Simulation summary

Crystal & Case & Functional & Remark & Solution energy at the most stable site (relative to the free gas, negative if bound, median of 5 cells) [eV] \\
\hline
As$_2$Se$_3$ glass & one NO molecule & r²SCAN on r²SCAN+rVV10 geometries & not checked against measurements; a learned potential made the glass; the search can miss sites where the gas takes an electron or reacts & -0.10 \\